DFT results

vdW-DF-cx predicts that C₆H₆S₆ (space group P2₁/c, No. 14) (at 1.5 GPa) has an effective mass of electrons of 1.40 m0.